First-principles data

Q: What does MACE-MPA-0 (machine-learned potential) give for Cr3Si-type RhNb3?
A: The minimum optical phonon frequency ω_min at the Γ point (imaginary modes negative) is 102.1 cm⁻¹.

Task: estimate the DFT (PBEsol) result for Ta2AuAl (P4/mmm).
Answer: minimum optical phonon frequency ω_min at the Γ point (imaginary modes negative) 91.37 cm⁻¹, 300 K lattice-scattering resistivity along c 60.92 uOhm cm, electron-phonon coupling constant λ 0.351 and electron mean free path λ (300 K) 7.481 nm